Simulation summary

With r²SCAN, we obtain for the v_Ga^{0} defect (site 2 of 2) in Sc3Ga2AlN6 in Cm, no. 8 (simulation box of 36 atoms) (remark: doubtful) a net spin moment of the cell of 1 μB.
With MEAM (force field), we obtain for Mn2CoNi in P4/mmm, no. 123 (remark: doubtful: it relaxed to a cell whose proportions differ from the given one's by over 8%) a lowest optical phonon at the zone centre (negative if imaginary) of 175.4 cm⁻¹.
With r²SCAN, we obtain for MgCdSe2 in P3m1, no. 156 a lattice constant a of 4.281 Å and a lattice constant c of 6.951 Å.
Calculations on the Cd_Zn^{0} defect in CdHg2ZnTe4 in I-4, no. 82 (simulation box of 32 atoms) with GGA-PBEsol yield a mean outward shift of the defect site's first shell of neighbours of 0.143 Å and a largest shift of a host atom of 0.146 Å.
Calculations on Sn2SiGeO8 in Immm, no. 71 with rVV10 yield a mean electron mass of 0.19 electron masses.
In experiments on undoped ThO2 (Fm-3m), the optical gap is 6.0 eV (approximate value). With HSE06, we obtain for the H_O defect in cubic thorium dioxide (1 in every 16 substituted) a calculated widest gap near the Fermi level of 5.335 eV, a calculated gap between filled and empty levels of 0.000 eV, a net spin moment of the cell of 1 μB and a largest spin moment on one atom of 0.040 μB.
With HSE06, we obtain for a 2D slab of MgFeClI2Br (remark: doubtful) an ionization potential of 6.47 eV.
Calculations on the Au_Pt defect (site 1 of 2) in ZrTiPt2Si4 in Pm, no. 6 (doped with 25% gold) with r²SCAN yield a density of states within about 0.4 eV of the Fermi level of 0.364 states/eV per atom.